Computed values

## HgZn3S3Se (space group #156)
SCAN results
theoretical minimum direct energy gap: 1.088 eV

## cubic lanthanum aluminum oxide (space group #221), 9 GPa
GW (G₀W₀@PBE) results
theoretical minimum direct energy gap: 5.026 eV
lab value: LaAlO3 (perovskite, R-3c) at ambient pressure: band gap 5.6 eV

## hafnium zirconium selenide HfZr3Se8 (space group #115)
HSE06@PBE results
remark: doubtful: the step to a band edge, which was taken from another method's bands, may not hold here
theoretical minimum direct energy gap: 1.225 eV

## potassium tantalum niobium oxide K2TaNbO6 (space group #225)
HSE06 hybrid DFT results
theoretical minimum direct energy gap: 3.075 eV